Calculated properties

crystal; space group; case; method; remark; result
clean C54 TiSi₂(001) surface; -; P atom (bonded to 3 Cl, and to Ti of the surface) of intact adsorbed PCl3, adsorbed at a surface density of 0.64 × 10¹⁴ per cm²; PBEsol ΔSCF on r2SCAN+rVV10 geometries; "its lab check passed, but had no case like this; the thin slab distorts; the surface is metastable, as it has a lower form; at best metastable, as a reacted form is lower"; P 2p3/2 binding energy (referenced to the Fermi level, calibrated to one measured line) 131.88 eV
the reaction RhCl(CO)2* + BH2* → Rh(CO)2* + BH2Cl* on Rh(100); -; -; rev-vdW-DF2; "this method missed its lab check; only an estimate, as no saddle converged; further bonds break past the saddle"; activation barrier with respect to the separately adsorbed reactants 1.13 eV
CuI; F4̄3m; [100] tensile deformation with full transverse and shear relaxation; DFT-PBEsol; "the same calculation in r2SCAN missed its lab check; in r2SCAN an instability sets in before the peak"; ideal tensile strength (ITS, first local maximum in true stress) 16.0 GPa
HCl-covered tetragonal SrTiO₃(001), SrO-terminated, at 9.9 HCl per nm², starting from the bare surface; -; 1.21 nm² supercell; r2SCAN+rVV10; a rebuilt layer, which a real surface needn't reach; "initial mean Bader charge of surface O later bonded to 1 added H -1.37 e; q_O from Bader analysis, averaged over surface O with 1 bonded added H, after modification -1.29 e; mean length of the intact back bonds to Sr, Ti before the modification (surface O bonded to 1 H of the added atoms) 2.359 Å; mean length of the intact back bonds to Sr, Ti after the modification (surface O bonded to 1 H of the added atoms) 2.383 Å"